## Cs$_2$LiMnO$_4$ in Cmc2$_1$
HSE03 results
computed widest gap in the density of states around E$_F$: 3.410 eV
computed occupied-unoccupied gap: 3.410 eV
maximum local spin moment: 1.629 μ_B

## InAl$_4$P$_4$As in R3m, (11-20) surface, film 7.9 angstroms in thickness
PBEsol+D3(BJ) results
IP: 5.48 eV

## RhTeCl, neutral Cl antisite on the Te site in a sheet, simulation box of 36 atoms
r2SCAN results
computed widest gap in the density of states around E$_F$: 1.053 eV
computed occupied-unoccupied gap: 0.215 eV

## HfNb$_2$Sn in P2$_1$/m, (010) surface, film 5.4 angstroms in thickness
HSE06 results
density of states N(E) averaged over approximately E$_F$ ± 0.2 eV: 0.820 states/eV per atom

## arsenopyrite-type IrN$_2$, Ta on the Ir site, 1 out of 12
DD-r2SCANH results
computed widest gap in the density of states around E$_F$: 0.599 eV
computed occupied-unoccupied gap: 0.599 eV

## TlBr in P6$_3$/mmc
HSE06 results
computed minimum direct band gap: 2.956 eV
observed: TlBr (Pm-3m): smallest direct gap 3.02 eV

## Ir$_2$NiO$_6$ in P4$_2$/mnm
PBEsol+DMFT results
computed bandgap energy: 0.00 eV

## W$_5$Mo in C2/m, (110) surface, film 12.0 angstroms in thickness
PBEsol results
work function Φ: 4.19 eV

## Mg2LaY2 in Cmcm
PBEsol results
Debye temperature Θ$_D$ from the average sound velocity: 242.3 K

## BaSrAg$_2$Sb$_2$ in P-3m1, neutral Ag vacancy, 24-site supercell, all Δμ = 0 relative to the elemental phases
PET-OMat-S (machine-learned potential) results
E$_{form}$: 0.41 eV

## Ga$_2$Al$_2$PSb$_2$As in Pmm2
PET-OMat-S (machine-learned potential) results
formation energy from the elements: -0.26 eV atom⁻¹

## Ca$_2$Ag in I4/mcm, neutral Ca vacancy, 24-atom supercell, Ag-rich conditions
PBEsol results
E$_{form}$: 1.08 eV

## Sc$_5$HfN$_4$, film with its surfaces parallel to the (100) planes, roughly 13 angstroms thick, using the ordered phase's crystallographic axes, outermost scandium atoms replaced by aluminum
r2SCAN results
work function Φ: 3.58 eV

## Cs$_2$CdNiF$_6$ in Fm-3m, Ga on the Cd site, 1 out of 4
PBEsol results
remark: not the ground state
M$_{tot}$ per cell: 7 μ_B
maximum local spin moment: 1.620 μ_B

## KIrS$_2$ in R-3m, (11-20) surface, film 7.4 angstroms in thickness
LDA results
computed minimum direct band gap: 0.433 eV

## MgHg$_2$SSe$_2$ in Cmc2$_1$, (010) surface, film 7.3 angstroms in thickness
PBEsol results
E$_{surf}$: 0.28 J/m²

## MnIrCl$_6$ in C2, nanosheet, number of layers: 2
rev-vdW-DF2 results
energy of cleavage: 0.23 J/m²

## SrWO$_4$ in P2/c, (010) surface, film 17.3 angstroms in thickness
LDA results
computed minimum direct band gap: 3.376 eV

## Ba$_2$Lu$_2$O$_5$ in C2/m
DD-RSH-CAM results
computed bandgap energy: 5.87 eV

## CaYRh$_2$ in P4/mmm
PBEsol results
K$_0$: 92 GPa

## Cu$_2$Ni$_3$Sn$_2$ in Cm, (010) surface, film 9.7 angstroms in thickness
PBEsol results
density of states N(E) averaged over approximately E$_F$ ± 0.2 eV: 0.704 states/eV per atom

## KPbF2Br in Cmcm, (110) surface, 10.8 Å film
HSE06 results
IP: 6.07 eV

## Lu$_2$O$_2$Se in P6$_3$/mmc, (11-20) surface, film 7.4 angstroms in thickness
HSE06 results
computed minimum direct band gap: 3.165 eV

## Y$_3$PtZn$_2$ in P-3m1, neutral Y vacancy (8-fold site), simulation box of 36 atoms
r2SCAN results
density of states N(E) averaged over approximately E$_F$ ± 0.4 eV: 0.585 states/eV per atom

## Sb$_2$SeTe$_2$ in P-1, nanosheet, 1L nanosheet
PBEsol+D3(BJ) results
remark: doubtful: it includes the strain energy of another functional's geometry
formation energy from the elements: -0.01 eV atom⁻¹

## CaLa$_2$Pd in Pnma, (100) surface, film 11.1 angstroms in thickness
r2SCAN results
mean NN distance: 2.948 Å
slab thickness between the outermost nuclei: 10.81 Å
minimum interatomic distance: 2.866 Å

## K$_4$Li$_2$AlGaP$_4$ in I222
PBEsol results
ε$_s$: 11.2

## Mg$_2$Ni$_3$P in P6$_3$/mmc, (10-10) surface, film 8.5 angstroms in thickness
BEEF-vdW results
remark: doubtful: it includes the strain energy of another functional's geometry
E$_{surf}$: 1.50 J/m²

## Ti$_5$Co$_2$ in C2/c, neutral Co self-interstitial, simulation box of 28 atoms
HSE06 results
remark: doubtful: the average over energy may be far from the value at the Fermi level itself, and can even change the other way
density of states N(E) averaged over approximately E$_F$ ± 0.4 eV: 0.484 states/eV per atom

## Sr$_4$Au$_3$Bi in I4/mmm, neutral Sr vacancy, 32-site supercell, all Δμ = 0 relative to the elemental phases
r2SCAN results
E$_{form}$: 1.79 eV

## Ge$_2$SbSe$_3$ in P-1
HSE06 results
density of states N(E) averaged over approximately E$_F$ ± 0.4 eV: 0.176 states/eV per atom

## CsLiCdO$_2$ in P-1, (010) surface, film 11.2 angstroms in thickness
HSE06 results
IP: 4.30 eV